According to r2SCAN meta-GGA, BiSc8Sb3S4 (Fmm2) has a density of 4.993 g/cm³, a mean distance to the nearest neighbour of 2.721 Å, a lattice constant a of 7.826 Å, a lattice constant b of 13.09 Å, a lattice constant c of 13.79 Å and a mean distance from Sb to its 6 nearest neighbours of 2.910 Å.